DFT results

diamond (carbon), Tc on a lattice site, most stable geometry for each charge state by r2SCAN -> transition level ε(+/0) measured from the VBM 0.82 eV, pressure coefficient of the energy separation from the VBM up to the (+1/0) level -1 meV/GPa, linear pressure coefficient of E$_{CBM}$ − ε(+1/0) 6 meV/GPa
AlN(10-10), with one NH2 on each top Al and one H on each top N, reaction N-H* + SiH3(NiPr2) → N-SiH3* + HNiPr2 (first ligand exchange), 0.93 nm² cell by ωB97M-V//r²SCAN+rVV10 (remark: not checked against measurements) -> adsorption energy before reaction, E(adsorbed) − E(separated) -0.61 eV, energy change on going from the separated reactants to the separated products -0.23 eV, best-site reaction energy including product desorption, from separated reactants to separated products (best of the sites found) -0.38 eV, reaction energy to the adsorbed product state, referenced to the separated reactants, before desorption -0.60 eV, energy cost of desorbing the gaseous product from the surface 0.36 eV
the gas-phase dissociative electron attachment e⁻ + SiF2Br2 → SiF2Br + Br⁻ by r²SCAN-D4//ωB97X-D3(BJ) (remark: not checked against measurements) -> thermochemical reaction threshold ΔE(0 K) 0.68 eV
polar orthorhombic (space group No. 29) HfO$_2$ co-substituted with La (12.5% of cation sites) and Ce (6.25% of cation sites) plus compensating O-site vacancies (3.12% of O sites), zero external stress, one Hf$_{26}$La$_4$Ce$_2$O$_{62}$ SQS supercell, one domain, index 1 for the long axis and 3 for the polar axis, pointing along P relative to fluorite by r²SCAN+rVV10 (remark: not checked against measurements; the polar phase is strongly distorted) -> piezoelectric coefficient e$_{33}$ -0.71 C m⁻², piezoelectric coefficient e$_{31}$ -0.80 C m⁻², piezoelectric coefficient e$_{32}$ -0.75 C m⁻², piezoelectric coefficient e$_{15}$ 0.12 C m⁻², piezoelectric coefficient e$_{24}$ 0.49 C m⁻²
C-doped Pbcn HfO$_2$ (3.12 cat.% C), stress-free, Hf$_{31}$CO$_{64}$ SQS supercell, one configuration by r2SCAN (remark: not checked against measurements) -> E − E_Pca2_1 50.9 meV per formula unit
silicon (Si), Sn on a lattice site neighboring a C interstitial defect, Q = -1, S = 1/2, point group ~Cs by HSE06 (remark: probably depends on the cell's size) -> total spin-up minus spin-down population of the C atoms 0.01 electrons, total spin-up minus spin-down population of the Si atoms 0.96 electrons, total spin-up minus spin-down population of the Sn atoms 0.03 electrons
ligand substitution [Cu(H$_2$O)$_4$]⁺ + H$_2$NSO$_3$⁻ → [Cu(H$_2$NSO$_3$)(H$_2$O)$_3$] + H$_2$O in aqueous solution, ligand, in any protonation state: sulfamate by ωB97M-V/SMD//B3LYP-D4 with no outer waters (remark: this method missed its lab check; the method's mean absolute error on like measurements is 8.1 log units) -> log10 of the association constant at 25 °C 3.0, standard Gibbs free energy of reaction at 25 °C -17.4 kJ mol⁻¹
unsupported (110) nanosheet comprising 8 cationic layers of orthorhombic Pca21-HfO$_2$, polar axis along c, under -1.5% biaxial strain, clean surfaces by PBEsol on r²SCAN+rVV10 geometries (remark: not checked against measurements) -> surface energy (mean of both faces, relative to the equally strained crystal) 1.76 J/m^2, energy difference ΔE relative to the undeformed monoclinic (P21/c) bulk crystal 569.0 meV per cation, bulk energy change from the unstrained monoclinic (P21/c) phase to the parent crystal at the slab's strain 82.0 meV per cation, abs(E$_{vac}$(top face) − E$_{vac}$(bottom face)) 0.01 eV
bare (110)-oriented tantalum surface, C atom (bonded to 3 H and O) of intact adsorbed MeOH, θ = 0.81 nm⁻² by PBEsol ΔSCF on r²SCAN+rVV10 geometries (remark: not checked against measurements; at best metastable, as a reacted form is lower) -> core-level C 1s binding-energy shift (relative to C bonded to 3 H and O in gaseous MeOH, after adding the adsorbate-free surface's work function) -1.24 eV
Si–H bond cleavage in SiH$_2$F-H by H2O in aqueous solution, 3 additional explicit water molecules, pure water, associative mechanism by PBE0-D3(BJ)/SMD//B3LYP-D4 (remark: this method missed its lab check; the change with temperature is unreliable) -> log10 k (Eyring, per bond, k in s⁻¹, 80 °C, pure water) 2.7, log10 k (Eyring, per bond, k in s⁻¹, 160 °C, pure water) 3.4
the aqueous equilibrium [TiO(H2O)5]²⁺ + C6H6O2 ⇌ [Ti(C6H5O2)(OH)(H2O)4]²⁺ + H2O, ligand, in any protonation state: catecholate by r²SCAN-D4/SMD//B3LYP-D4 with 12 explicit outer waters (remark: not checked against measurements, and ωB97M-V/SMD's mean absolute error on binding constants is 1.8 log units) -> log K$_{eq}$ at 25 °C -0.7
Σ = 5 (210) symmetric tilt boundary about [001] in fcc aluminum decorated with substitutional gallium, one Ga per 0.18 nm² of grain boundary, 0 K tensile test along the boundary normal without Poisson contraction, 32-site bicrystal, smallest width 4.0 Å, boundary separation 15 Å, strain referenced to the pristine bicrystal length, tensile positive by RPBE -> normal component of stress at 0% extension 0.1 GPa, normal component of stress at 3% extension 2.6 GPa, normal component of stress at 6% extension 4.6 GPa, normal component of stress at 9% extension 6.2 GPa, normal component of stress at 9.75% extension 6.4 GPa, normal component of stress at 10.5% extension 5.9 GPa